DFT results

Al$_2$B$_6$N$_5$P$_3$ (space group P3m1) (ε$_{biax}$ = -4.5% in the (0001) plane) was studied in DFT (PBEsol) (remark: without LO-TO splitting), where its highest-frequency Γ mode without LO–TO splitting equals 1072 cm-1.
Al$_3$P$_2$As (space group P3m1) was studied in GFN1-xTB (tight binding) (remark: without LO-TO splitting), where its highest-frequency Γ mode without LO–TO splitting equals 414 cm-1.
CdPtSn$_2$O$_6$ (space group Cmmm) (uniaxially strained by +1.5% along [001], zero transverse strain) was studied in DFT (PBEsol) (remark: without LO-TO splitting), where its highest-frequency Γ mode without LO–TO splitting equals 692 cm-1.
Within HSE06 hybrid DFT, Sr6S5Se (space group C2/m) (+2.25% biaxial strain in the (001) plane) (remark: without LO-TO splitting) is found to have a highest-frequency Γ mode without LO–TO splitting of 230 cm-1.
Within GFN1-xTB (tight binding), ordered In$_{0.8}$Al$_{0.2}$N (space group Imm2) (remark: without LO-TO splitting) is found to have a highest-frequency Γ mode without LO–TO splitting of 480 cm-1.
Within PET-OMat-S (machine-learned potential), NbP$_2$ (space group C2/m) (+3.6% strain applied along the [010] axis) (remark: without LO-TO splitting) is found to have a highest-frequency Γ mode without LO–TO splitting of 404 cm-1.
Within DFT (PBEsol), A15 Nb$_3$Ir (ε$_{biax}$ = +0.5% in the (001) plane) (remark: without LO-TO splitting) is found to have a highest-frequency Γ mode without LO–TO splitting of 293 cm-1.
H$_2$HgNCl (space group Pmma) (+1% strain applied along the [010] axis) was studied in MACE-MPA-0+D3(BJ) (machine-learned potential) (remark: without LO-TO splitting), where its highest-frequency Γ mode without LO–TO splitting equals 3227 cm-1.
Within rVV10, TiGeS₂Se₂ (space group #12) (lattice fixed to that of SiGeS₂Se₂) (remark: without LO-TO splitting) is found to have a highest-frequency Γ mode without LO–TO splitting of 352 cm-1.
MoRu$_4$Co (space group R3) (+1.6% equibiaxial strain in (0001), other strain components zero) was studied in PET-OMat-S (machine-learned potential) (remark: without LO-TO splitting), where its highest-frequency Γ mode without LO–TO splitting equals 215 cm-1.
NdInOSe$_2$ (space group P4/nmm) was studied in MACE-MPA-0 (machine-learned potential) (remark: without LO-TO splitting), where its highest-frequency Γ mode without LO–TO splitting equals 469 cm-1.
α-PbO (space group P4/nmm) was studied in r²SCAN+rVV10 (remark: without LO-TO splitting), where its highest-frequency Γ mode without LO–TO splitting equals 419 cm-1.